Within r2SCAN molecular dynamics, the recoil ejection of Cl from the surface of initially bare cubic TaN(100), then modified (N replaced by 3 Cl: 1.3 per nm²) (one trajectory with 4.697 eV imparted along the outward normal to the topmost atom, Cl, held to the surface by 1 Cl-Ta bond, 0.77 nm² surface cell at 0 K) (remark: the fragment may still share charge with the slab where its flight was stopped) is found to have a sphere-integrated magnetic moment on the Cl after 10.39 fs of 0.00 Bohr magnetons, a sphere-integrated magnetic moment on the Cl after 23.03 fs of 0.01 Bohr magnetons, a sphere-integrated magnetic moment on the Cl after 38.27 fs of 0.05 Bohr magnetons, a sphere-integrated magnetic moment on the Cl after 55.11 fs of 0.22 Bohr magnetons and a sphere-integrated magnetic moment on the Cl after 71.95 fs of 0.31 Bohr magnetons.